First-principles data

## amorphous Ga-Zn-O with Ga:Zn = 1:1, Zn atom (neighbours O at 1.93, 1.95, 1.95 and 2.11 Å; nearest metal Zn at 2.75 Å; 3.79 Å from the defect) at an O vacancy (charge +1; the missing O was bonded to 1 Ga and 2 Zn; nearest metals Ga at 1.6 Å, Zn at 1.8 Å, Zn at 2.3 Å, Ga at 3.1 Å and Ga at 3.5 Å)
HSE06 on r²SCAN geometries results
remark: not checked against measurements; a learned potential made the glass; the isotropic part lacks core polarization; this form is never the stable one in HSE06
⁶⁷Zn Fermi contact coupling constant: -3.9 MHz
⁶⁷Zn hyperfine tensor eigenvalue closest to zero: -3.6 MHz
intermediate-magnitude principal component of the zinc-67 hyperfine interaction: -3.9 MHz
largest-magnitude principal value of the ⁶⁷Zn hyperfine tensor: -4.1 MHz

## melt-quenched amorphous InGaZnO4 (quench rate 3 K/ps), Zn atom (neighbours O at 1.88, 1.91, 1.92 and 2.07 Å; nearest metal Zn at 2.89 Å; 2.64 Å from the defect) at an O vacancy (charge +1; the missing O was bonded to 1 In, 1 Ga and 2 Zn; nearest metals In at 1.7 Å, Ga at 2.0 Å, Zn at 2.3 Å, Zn at 2.6 Å and Ga at 3.5 Å)
HSE06 on r²SCAN geometries results
remark: not checked against measurements; a learned potential made the glass; the isotropic part lacks core polarization; this form is never the stable one in HSE06
⁶⁷Zn Fermi contact coupling constant: -6.2 MHz
⁶⁷Zn hyperfine tensor eigenvalue closest to zero: -5.3 MHz
intermediate-magnitude principal component of the zinc-67 hyperfine interaction: -6.0 MHz
largest-magnitude principal value of the ⁶⁷Zn hyperfine tensor: -7.2 MHz

## a-In–Ga–Zn–O with cation ratio In:Ga:Zn = 4:1:1, Zn atom (neighbours O at 1.86, 1.93, 1.97 and 2.24 Å; nearest metal Zn at 2.99 Å; 4.04 Å from the defect) at interstitial H (charge 0; as H on metal; nearest metals Zn at 1.8 Å, Zn at 2.3 Å, Zn at 2.3 Å, Ga at 2.3 Å and Ga at 2.5 Å)
DFT (r2SCAN) results
remark: a learned potential made the glass; the structure isn't a minimum in HSE06; the isotropic part lacks core polarization; this form is never the stable one in HSE06
⁶⁷Zn Fermi contact coupling constant: -3.3 MHz
⁶⁷Zn hyperfine tensor eigenvalue closest to zero: 0.0 MHz
intermediate-magnitude principal component of the zinc-67 hyperfine interaction: -4.0 MHz
largest-magnitude principal value of the ⁶⁷Zn hyperfine tensor: -6.0 MHz

## a-In–Ga–Zn–O with cation ratio In:Ga:Zn = 1:3:6, Zn atom (neighbours O at 1.94, 1.97, 2.00 and 2.37 Å; nearest metal Ga at 2.84 Å; 2.07 Å from the defect) at an O vacancy (charge +1; the missing O was bonded to 1 Ga and 3 Zn; nearest metals Ga at 1.7 Å, Zn at 2.1 Å, Zn at 2.4 Å, Zn at 2.7 Å and Zn at 3.3 Å)
DFT (r2SCAN) results
remark: not checked against measurements; a learned potential made the glass; the isotropic part lacks core polarization; this form is never the stable one in HSE06
⁶⁷Zn Fermi contact coupling constant: 24.3 MHz
⁶⁷Zn hyperfine tensor eigenvalue closest to zero: 20.3 MHz
intermediate-magnitude principal component of the zinc-67 hyperfine interaction: 24.8 MHz
largest-magnitude principal value of the ⁶⁷Zn hyperfine tensor: 27.9 MHz

## amorphous Ga-Zn-O with Ga:Zn = 1:5, Zn atom (neighbours O at 1.95, 1.97 and 2.06 Å; nearest metal Zn at 2.70 Å; 1.8 Å from the defect) at an O vacancy (charge +1; the missing O was bonded to 1 Ga and 2 Zn; nearest metals Zn at 1.5 Å, Zn at 1.8 Å, Ga at 2.9 Å, Zn at 3.0 Å and Zn at 3.5 Å)
DFT (r2SCAN) results
remark: not checked against measurements; a learned potential made the glass; it may ionize in a larger cell; the isotropic part lacks core polarization; this form is never the stable one in HSE06
⁶⁷Zn Fermi contact coupling constant: 159 MHz
⁶⁷Zn hyperfine tensor eigenvalue closest to zero: 149 MHz
intermediate-magnitude principal component of the zinc-67 hyperfine interaction: 160 MHz
largest-magnitude principal value of the ⁶⁷Zn hyperfine tensor: 167 MHz

## amorphous In-Ga-Zn oxide (In:Ga:Zn = 1:1:2), Zn atom (neighbours O at 1.95, 1.98, 2.04 and 2.05 Å; nearest metal Zn at 2.91 Å; 2.74 Å from the defect) at interstitial H (charge 0; as H on metal; nearest metals Zn at 1.8 Å, Zn at 2.4 Å, Zn at 2.4 Å, Zn at 2.7 Å and Zn at 3.1 Å)
DFT (r2SCAN) results
remark: a learned potential made the glass; the isotropic part lacks core polarization; this form is never the stable one in HSE06
⁶⁷Zn Fermi contact coupling constant: -7.8 MHz
⁶⁷Zn hyperfine tensor eigenvalue closest to zero: -7.5 MHz
intermediate-magnitude principal component of the zinc-67 hyperfine interaction: -7.7 MHz
largest-magnitude principal value of the ⁶⁷Zn hyperfine tensor: -8.0 MHz

## amorphous In-Zn-O with In:Zn = 1:3, metal with the most spin at an O vacancy (charge +1)
LAK on r²SCAN geometries results
remark: not checked against measurements; a learned potential made the glass; the isotropic part lacks core polarization; such forms are almost never the stable ones; most sites may ionize in a larger cell; some sites ionize in HSE06
isotropic ⁶⁷Zn hyperfine coupling (mean over 10 sites where that is Zn): 260 MHz
isotropic ⁶⁷Zn hyperfine coupling (lowest of 10 sites where that is Zn): 158 MHz
isotropic ⁶⁷Zn hyperfine coupling (highest of 10 sites where that is Zn): 367 MHz
scatter (1σ) of the isotropic ⁶⁷Zn hyperfine coupling (over 10 sites where that is Zn): 62 MHz

## a-In–Ga–Zn–O with cation ratio In:Ga:Zn = 5:1:6, Zn atom (neighbours O at 1.90, 1.97, 2.00 and 2.17 Å; nearest metal Zn at 2.95 Å; 4.84 Å from the defect) at an O vacancy (charge +1; the missing O was bonded to 1 In, 1 Ga and 1 Zn; nearest metals Ga at 1.8 Å, Zn at 2.1 Å, In at 2.4 Å, Zn at 3.3 Å and Zn at 3.8 Å)
HSE06 on r²SCAN geometries results
remark: not checked against measurements; a learned potential made the glass; it may ionize in a larger cell; the isotropic part lacks core polarization; this form is never the stable one in HSE06
⁶⁷Zn Fermi contact coupling constant: 17.5 MHz
⁶⁷Zn hyperfine tensor eigenvalue closest to zero: 16.5 MHz
intermediate-magnitude principal component of the zinc-67 hyperfine interaction: 16.8 MHz
largest-magnitude principal value of the ⁶⁷Zn hyperfine tensor: 19.4 MHz

## amorphous Ga-Zn oxide (Ga:Zn = 1:2), Zn atom (neighbours O at 1.91, 1.97, 1.97 and 2.02 Å; nearest metal Zn at 2.74 Å; 4.38 Å from the defect) at an O vacancy (charge +1; the missing O was bonded to 2 Ga and 1 Zn; nearest metals Ga at 1.7 Å, Ga at 1.7 Å, Zn at 2.2 Å, Zn at 2.7 Å and Zn at 3.6 Å)
DFT (r2SCAN) results
remark: not checked against measurements; a learned potential made the glass; the isotropic part lacks core polarization; this form is never the stable one in HSE06
⁶⁷Zn Fermi contact coupling constant: 4.6 MHz
⁶⁷Zn hyperfine tensor eigenvalue closest to zero: 3.6 MHz
intermediate-magnitude principal component of the zinc-67 hyperfine interaction: 3.8 MHz
largest-magnitude principal value of the ⁶⁷Zn hyperfine tensor: 6.4 MHz

## amorphous In-Ga-Zn oxide (In:Ga:Zn = 1:1:4), Zn atom (neighbours O at 1.91, 1.95, 1.97 and 2.06 Å; H at 1.76 Å; nearest metal Ga at 3.08 Å; 1.76 Å from the defect) at interstitial H (charge 0; as H on metal; nearest metals Zn at 1.7 Å, Zn at 1.8 Å, Ga at 3.1 Å, Ga at 3.2 Å and Zn at 3.7 Å)
DFT (r2SCAN) results
remark: a learned potential made the glass; the structure isn't a minimum in HSE06; the isotropic part lacks core polarization; this form is never the stable one in HSE06
⁶⁷Zn Fermi contact coupling constant: -61.4 MHz
⁶⁷Zn hyperfine tensor eigenvalue closest to zero: -50.3 MHz
intermediate-magnitude principal component of the zinc-67 hyperfine interaction: -52.2 MHz
largest-magnitude principal value of the ⁶⁷Zn hyperfine tensor: -81.8 MHz

## a-In–Ga–Zn–O with cation ratio In:Ga:Zn = 2:1:3, Zn atom (neighbours O at 1.89, 1.94 and 1.96 Å; nearest metal In at 2.97 Å; 1.82 Å from the defect) at an O vacancy (charge +1; the missing O was bonded to 2 In and 2 Zn; nearest metals In at 1.8 Å, Zn at 1.8 Å, Zn at 2.4 Å, In at 2.4 Å and Zn at 3.7 Å)
LAK on r²SCAN geometries results
remark: not checked against measurements; a learned potential made the glass; it may ionize in a larger cell; the isotropic part lacks core polarization; this form is never the stable one in HSE06
⁶⁷Zn Fermi contact coupling constant: 64.1 MHz
⁶⁷Zn hyperfine tensor eigenvalue closest to zero: 54.4 MHz
intermediate-magnitude principal component of the zinc-67 hyperfine interaction: 56.4 MHz
largest-magnitude principal value of the ⁶⁷Zn hyperfine tensor: 81.4 MHz

## amorphous In-Zn-O with In:Zn = 1:5, Zn atom (neighbours O at 1.92, 1.95 and 1.96 Å; H at 1.72 Å; nearest metal Zn at 2.84 Å; 1.72 Å from the defect) at interstitial H (charge 0; as H on metal; nearest metals Zn at 1.7 Å, Zn at 1.7 Å, Zn at 2.5 Å, Zn at 2.9 Å and Zn at 3.0 Å)
LAK on r²SCAN geometries results
remark: a learned potential made the glass; the structure isn't a minimum in HSE06; the isotropic part lacks core polarization; this form is never the stable one in HSE06
⁶⁷Zn Fermi contact coupling constant: -28.5 MHz
⁶⁷Zn hyperfine tensor eigenvalue closest to zero: -17.8 MHz
intermediate-magnitude principal component of the zinc-67 hyperfine interaction: -27.4 MHz
largest-magnitude principal value of the ⁶⁷Zn hyperfine tensor: -40.4 MHz

## amorphous In-Zn-O with In:Zn = 1:2, Zn atom (neighbours O at 1.90, 1.92 and 1.95 Å; H at 1.78 Å; nearest metal Zn at 2.76 Å; 1.78 Å from the defect) at interstitial H (charge 0; as H on metal; nearest metals Zn at 1.7 Å, Zn at 1.8 Å, In at 2.8 Å, Zn at 2.9 Å and Zn at 3.3 Å)
DFT (r2SCAN) results
remark: a learned potential made the glass; the structure isn't a minimum in HSE06; the isotropic part lacks core polarization; this form is never the stable one in HSE06
⁶⁷Zn Fermi contact coupling constant: -29.4 MHz
⁶⁷Zn hyperfine tensor eigenvalue closest to zero: -18.0 MHz
intermediate-magnitude principal component of the zinc-67 hyperfine interaction: -29.4 MHz
largest-magnitude principal value of the ⁶⁷Zn hyperfine tensor: -40.7 MHz

## amorphous In-Zn oxide (In:Zn = 2:1), Zn atom (neighbours O at 1.96, 2.02, 2.02 and 2.20 Å; nearest metal Zn at 2.81 Å; 2.32 Å from the defect) at an O vacancy (charge +1; the missing O was bonded to 2 In and 2 Zn; nearest metals In at 1.8 Å, Zn at 2.3 Å, Zn at 2.6 Å, In at 2.6 Å and Zn at 3.3 Å)
LAK on r²SCAN geometries results
remark: not checked against measurements; a learned potential made the glass; it may ionize in a larger cell; the isotropic part lacks core polarization; this form is never the stable one in HSE06
⁶⁷Zn Fermi contact coupling constant: -4.6 MHz
⁶⁷Zn hyperfine tensor eigenvalue closest to zero: -6.1 MHz
intermediate-magnitude principal component of the zinc-67 hyperfine interaction: 6.2 MHz
largest-magnitude principal value of the ⁶⁷Zn hyperfine tensor: -13.8 MHz

## a-In–Ga–Zn–O with cation ratio In:Ga:Zn = 1:3:2, Zn atom (neighbours O at 1.94, 1.97, 2.09 and 2.49 Å; nearest metal In at 2.92 Å; 2.02 Å from the defect) at an O vacancy (charge +1; the missing O was bonded to 1 In, 1 Ga and 1 Zn; nearest metals Ga at 1.7 Å, Zn at 2.0 Å, In at 2.5 Å, Ga at 3.1 Å and In at 3.5 Å)
HSE06 on r²SCAN geometries results
remark: not checked against measurements; a learned potential made the glass; the isotropic part lacks core polarization; this form is never the stable one in HSE06
⁶⁷Zn Fermi contact coupling constant: 98.0 MHz
⁶⁷Zn hyperfine tensor eigenvalue closest to zero: 90.0 MHz
intermediate-magnitude principal component of the zinc-67 hyperfine interaction: 93.0 MHz
largest-magnitude principal value of the ⁶⁷Zn hyperfine tensor: 113 MHz